DFT results

elemental silicon-I, C–C defect pair (C_i–C_i), charge -1, spin 1/2, about Cs symmetry, nucleus: Si with 4 Si at 2.32 to 2.36 Å, 3.43 Å from the atom with the most spin, mean of 2 alike by PBEsol on HSE06 geometries → net spin on the atom (in its Voronoi cell) 0.045 electrons